1. Sr2MgS3 in #164, neutral Li at an interstitial site, 24-atom cell: LAK computed widest gap in the density of states around EF 3.247 eV, computed energy gap between occupied and unoccupied states 0.000 eV
2. ordered Sc0.25Al0.75N in #215: DFT (LDA) Debye temperature derived from elastic moduli 739.4 K
3. TiMoAlC in #186, (11-20) surface plane, 6.0 Å film: HISS electronic DOS in a window of about ±0.2 eV centered on the Fermi energy 0.252 states/eV per atom
4. Ca2IrZn6 in #164: DFT (PBEsol) volume per atom 17.3 Å^3/atom